With SCAN, we obtain for pyrochlore yttrium dititanate a computed least direct gap of 3.33 eV.